Computed values

An F atom (bonded to Si; F-Si 1.58 Å) of intact adsorbed SiF4 on bare monoclinic HfO2(-111) (coverage 0.76 per nm²) was studied in PBEsol ΔSCF on r2SCAN+rVV10 geometries (remark: not checked against measurements; at best metastable, as a reacted form is lower), where its F 1s core-level shift (CLS) from the line of F bound to Si in gas-phase SiF4 equals -2.98 eV.